* Sr4Ag [Pm-3m]: PBEsol resistivity times mean free path, ρλ (mean over directions) 32.60 10⁻¹⁶ Ω m², Poisson's ratio (Hill average) 0.251, longitudinal speed of sound in a polycrystal 3.122 km/s, transverse speed of sound in a polycrystal 1.801 km/s, elastic Debye temperature 165.1 K
* ZrTiZnIn [P4mm]: PBEsol resistivity times mean free path, ρλ (mean over directions) 14.38 10⁻¹⁶ Ω m², resistivity times mean free path, ρλ (in the basal plane) 10.85 10⁻¹⁶ Ω m², resistivity times mean free path, ρλ (along c) 40.95 10⁻¹⁶ Ω m², Poisson's ratio (Hill average) 0.299, longitudinal speed of sound in a polycrystal 4.919 km/s, transverse speed of sound in a polycrystal 2.632 km/s
* Ti2NSb [R3m]: PBEsol resistivity times mean free path, ρλ (mean over directions) 10.74 10⁻¹⁶ Ω m², resistivity times mean free path, ρλ (in the basal plane) 9.506 10⁻¹⁶ Ω m², resistivity times mean free path, ρλ (along c) 14.50 10⁻¹⁶ Ω m², Poisson's ratio (Hill average) 0.303, longitudinal speed of sound in a polycrystal 6.110 km/s, transverse speed of sound in a polycrystal 3.248 km/s
* TiNbP2 [P-3m1], on the lattice of TiWP2: PBEsol (remark: doubtful) resistivity times mean free path, ρλ (mean over directions) 11.41 10⁻¹⁶ Ω m²
* CoCuAl2 [P4/mmm]: PBEsol resistivity times mean free path, ρλ (mean over directions) 8.910 10⁻¹⁶ Ω m², resistivity times mean free path, ρλ (in the basal plane) 7.721 10⁻¹⁶ Ω m², resistivity times mean free path, ρλ (along c) 12.88 10⁻¹⁶ Ω m², Poisson's ratio (Hill average) 0.309, longitudinal speed of sound in a polycrystal 6.502 km/s, transverse speed of sound in a polycrystal 3.417 km/s
* NbZnIn2 [P4/mmm]: PBEsol resistivity times mean free path, ρλ (mean over directions) 11.74 10⁻¹⁶ Ω m², resistivity times mean free path, ρλ (in the basal plane) 11.83 10⁻¹⁶ Ω m², resistivity times mean free path, ρλ (along c) 11.56 10⁻¹⁶ Ω m², Poisson's ratio (Hill average) 0.335, longitudinal speed of sound in a polycrystal 4.365 km/s, transverse speed of sound in a polycrystal 2.176 km/s
* TiCuGa2 [P4/mmm]: PBEsol resistivity times mean free path, ρλ (mean over directions) 13.83 10⁻¹⁶ Ω m², resistivity times mean free path, ρλ (in the basal plane) 16.52 10⁻¹⁶ Ω m², resistivity times mean free path, ρλ (along c) 10.42 10⁻¹⁶ Ω m², Poisson's ratio (Hill average) 0.259, longitudinal speed of sound in a polycrystal 5.598 km/s, transverse speed of sound in a polycrystal 3.190 km/s
* ZrRh2Cu [P4/mmm]: PBEsol resistivity times mean free path, ρλ (mean over directions) 11.23 10⁻¹⁶ Ω m², resistivity times mean free path, ρλ (in the basal plane) 9.377 10⁻¹⁶ Ω m², resistivity times mean free path, ρλ (along c) 18.54 10⁻¹⁶ Ω m², Poisson's ratio (Hill average) 0.308, longitudinal speed of sound in a polycrystal 5.641 km/s, transverse speed of sound in a polycrystal 2.972 km/s
* Zn4RhNi [I4/mmm]: PBEsol resistivity times mean free path, ρλ (mean over directions) 10.89 10⁻¹⁶ Ω m², resistivity times mean free path, ρλ (in the basal plane) 9.229 10⁻¹⁶ Ω m², resistivity times mean free path, ρλ (along c) 17.04 10⁻¹⁶ Ω m², Poisson's ratio (Hill average) 0.310
* RhZn2Ga [P4/mmm]: PBEsol resistivity times mean free path, ρλ (mean over directions) 8.043 10⁻¹⁶ Ω m², resistivity times mean free path, ρλ (in the basal plane) 8.085 10⁻¹⁶ Ω m², resistivity times mean free path, ρλ (along c) 7.960 10⁻¹⁶ Ω m², Poisson's ratio (Hill average) 0.345, longitudinal speed of sound in a polycrystal 4.909 km/s, transverse speed of sound in a polycrystal 2.386 km/s
* ZnVN2 [R-3m]: PBEsol resistivity times mean free path, ρλ (mean over directions) 9.387 10⁻¹⁶ Ω m², resistivity times mean free path, ρλ (in the basal plane) 6.665 10⁻¹⁶ Ω m², resistivity times mean free path, ρλ (along c) 51.24 10⁻¹⁶ Ω m², Poisson's ratio (Hill average) 0.348, longitudinal speed of sound in a polycrystal 7.441 km/s, transverse speed of sound in a polycrystal 3.590 km/s
* Hf2TaRu [P4/mmm]: PBEsol resistivity times mean free path, ρλ (mean over directions) 8.213 10⁻¹⁶ Ω m², resistivity times mean free path, ρλ (in the basal plane) 6.558 10⁻¹⁶ Ω m², resistivity times mean free path, ρλ (along c) 16.58 10⁻¹⁶ Ω m², Poisson's ratio (Hill average) 0.300, longitudinal speed of sound in a polycrystal 4.367 km/s, transverse speed of sound in a polycrystal 2.335 km/s
* MoCu2Al [P4mm]: PBEsol resistivity times mean free path, ρλ (mean over directions) 11.56 10⁻¹⁶ Ω m², resistivity times mean free path, ρλ (in the basal plane) 10.22 10⁻¹⁶ Ω m², resistivity times mean free path, ρλ (along c) 15.68 10⁻¹⁶ Ω m², Poisson's ratio (Hill average) 0.328, longitudinal speed of sound in a polycrystal 5.832 km/s, transverse speed of sound in a polycrystal 2.950 km/s
* PdAgAl2 [P4/mmm]: PBEsol resistivity times mean free path, ρλ (mean over directions) 11.42 10⁻¹⁶ Ω m², resistivity times mean free path, ρλ (in the basal plane) 11.12 10⁻¹⁶ Ω m², resistivity times mean free path, ρλ (along c) 12.08 10⁻¹⁶ Ω m², Poisson's ratio (Hill average) 0.361, longitudinal speed of sound in a polycrystal 5.062 km/s, transverse speed of sound in a polycrystal 2.362 km/s
* CaHfAu2 [P4/mmm]: PBEsol resistivity times mean free path, ρλ (mean over directions) 12.36 10⁻¹⁶ Ω m², resistivity times mean free path, ρλ (in the basal plane) 9.849 10⁻¹⁶ Ω m², resistivity times mean free path, ρλ (along c) 25.26 10⁻¹⁶ Ω m², Poisson's ratio (Hill average) 0.340, longitudinal speed of sound in a polycrystal 3.306 km/s, transverse speed of sound in a polycrystal 1.630 km/s
* MgTa2C [R-3m]: PBEsol resistivity times mean free path, ρλ (mean over directions) 25.19 10⁻¹⁶ Ω m², resistivity times mean free path, ρλ (in the basal plane) 26.09 10⁻¹⁶ Ω m², resistivity times mean free path, ρλ (along c) 23.56 10⁻¹⁶ Ω m², Poisson's ratio (Hill average) 0.316, longitudinal speed of sound in a polycrystal 4.630 km/s, transverse speed of sound in a polycrystal 2.404 km/s
* Zr2SbS [R3m]: PBEsol resistivity times mean free path, ρλ (mean over directions) 12.55 10⁻¹⁶ Ω m², resistivity times mean free path, ρλ (in the basal plane) 12.18 10⁻¹⁶ Ω m², resistivity times mean free path, ρλ (along c) 13.37 10⁻¹⁶ Ω m², Poisson's ratio (Hill average) 0.277, longitudinal speed of sound in a polycrystal 5.532 km/s, transverse speed of sound in a polycrystal 3.071 km/s
* Ti3WAu2 [P4/mmm]: PBEsol resistivity times mean free path, ρλ (mean over directions) 9.805 10⁻¹⁶ Ω m², resistivity times mean free path, ρλ (in the basal plane) 8.704 10⁻¹⁶ Ω m², resistivity times mean free path, ρλ (along c) 13.13 10⁻¹⁶ Ω m², Poisson's ratio (Hill average) 0.365, longitudinal speed of sound in a polycrystal 4.383 km/s, transverse speed of sound in a polycrystal 2.020 km/s
* PtAuZn [I4mm]: PBEsol resistivity times mean free path, ρλ (mean over directions) 10.17 10⁻¹⁶ Ω m², resistivity times mean free path, ρλ (in the basal plane) 10.21 10⁻¹⁶ Ω m², resistivity times mean free path, ρλ (along c) 10.10 10⁻¹⁶ Ω m², Poisson's ratio (Hill average) 0.384, longitudinal speed of sound in a polycrystal 3.840 km/s, transverse speed of sound in a polycrystal 1.664 km/s
* ZrIn2Al [I4/mmm]: PBEsol resistivity times mean free path, ρλ (mean over directions) 17.36 10⁻¹⁶ Ω m², resistivity times mean free path, ρλ (in the basal plane) 17.12 10⁻¹⁶ Ω m², resistivity times mean free path, ρλ (along c) 17.86 10⁻¹⁶ Ω m², Poisson's ratio (Hill average) 0.220, longitudinal speed of sound in a polycrystal 5.040 km/s, transverse speed of sound in a polycrystal 3.020 km/s
* WRhCu2 [P4/mmm]: PBEsol resistivity times mean free path, ρλ (mean over directions) 7.314 10⁻¹⁶ Ω m², resistivity times mean free path, ρλ (in the basal plane) 6.121 10⁻¹⁶ Ω m², resistivity times mean free path, ρλ (along c) 11.98 10⁻¹⁶ Ω m², Poisson's ratio (Hill average) 0.400, longitudinal speed of sound in a polycrystal 4.809 km/s, transverse speed of sound in a polycrystal 1.964 km/s
* CaPdAlGe [R3m]: PBEsol resistivity times mean free path, ρλ (mean over directions) 13.21 10⁻¹⁶ Ω m², resistivity times mean free path, ρλ (in the basal plane) 12.29 10⁻¹⁶ Ω m², resistivity times mean free path, ρλ (along c) 15.53 10⁻¹⁶ Ω m², Poisson's ratio (Hill average) 0.283, longitudinal speed of sound in a polycrystal 4.803 km/s, transverse speed of sound in a polycrystal 2.642 km/s
* ZrInSeS [R3m]: PBEsol resistivity times mean free path, ρλ (mean over directions) 19.54 10⁻¹⁶ Ω m², resistivity times mean free path, ρλ (in the basal plane) 15.19 10⁻¹⁶ Ω m², resistivity times mean free path, ρλ (along c) 45.78 10⁻¹⁶ Ω m², Poisson's ratio (Hill average) 0.270, longitudinal speed of sound in a polycrystal 3.566 km/s, transverse speed of sound in a polycrystal 2.002 km/s
* Ba2IrCu [R3m]: PBEsol resistivity times mean free path, ρλ (mean over directions) 49.80 10⁻¹⁶ Ω m², resistivity times mean free path, ρλ (in the basal plane) 72.86 10⁻¹⁶ Ω m², resistivity times mean free path, ρλ (along c) 30.50 10⁻¹⁶ Ω m², Poisson's ratio (Hill average) 0.342